First-principles data

cesium copper cadmium selenide CsCuCd2Se3 (Ama2, #40) by r²SCAN+rVV10 => theoretical density 5.58 g/cm3, energy above the lowest-energy combination of other phases 55 meV per atom, cohesive energy 2.99 eV/atom
ZrH2 (R-3m) by r²SCAN => theoretical density 5.60 g/cm3, energy above the lowest-energy combination of other phases 7 meV per atom, cohesive energy 4.08 eV/atom, electronic DOS g(E_F) 0.27 per eV per atom; vs measured: ZrH2 (I4/mmm): density 5.61 g/cm³ (298 K), cohesive energy 4.19 eV per atom
Li5Zn4Ta7O24 (R3) by r²SCAN => theoretical density 7.56 g/cm3, energy above the lowest-energy combination of other phases 34 meV per atom, cohesive energy 6.12 eV/atom
Cu-Au-Sn compound Cu2Au2Sn5 (R3m, #160) by r²SCAN+rVV10 => theoretical density 9.69 g/cm3, energy above the lowest-energy combination of other phases 40 meV per atom, cohesive energy 3.74 eV/atom, electronic DOS g(E_F) 0.40 per eV per atom
SbF3 (antimony(III) fluoride) (Cmc2_1, #36) by r²SCAN => theoretical density 4.38 g/cm3, energy above the lowest-energy combination of other phases 51 meV per atom, cohesive energy 3.73 eV/atom; vs measured: SbF3 (Ama2): cohesive energy 352 kcal/mol (298 K); SbF3 (orthorhombic, Ama2): density 4.379 g/cm³ (294 K)
Mg2Pt3AlGe3 (I-4m2) by r²SCAN => theoretical density 8.99 g/cm3, energy above the lowest-energy combination of other phases 27 meV per atom, cohesive energy 4.62 eV/atom, electronic DOS g(E_F) 0.38 per eV per atom
CaCuN (P4/mmm) by r²SCAN => theoretical density 4.26 g/cm3, energy above the lowest-energy combination of other phases 89 meV per atom, cohesive energy 4.16 eV/atom
Na8Sb2S9 (P-3m1, #164) by r²SCAN => theoretical density 2.12 g/cm3, cohesive energy 3.05 eV/atom
ScGaO3 (P63cm) by r²SCAN => theoretical density 4.97 g/cm3, energy above the lowest-energy combination of other phases -1 meV per atom, cohesive energy 6.05 eV/atom
lithium niobium tungsten oxide Li5Nb5W3O24 (R3, #146) by r²SCAN => theoretical density 5.68 g/cm3, cohesive energy 6.20 eV/atom
strontium copper hydride SrCuH (R-3m, #166) by r²SCAN => theoretical density 4.35 g/cm3, cohesive energy 2.93 eV/atom, electronic DOS g(E_F) 0.339 per eV per atom
HgSeO2F (P-1) by r²SCAN+rVV10 => theoretical density 6.35 g/cm3, energy above the lowest-energy combination of other phases 37 meV per atom, cohesive energy 2.97 eV/atom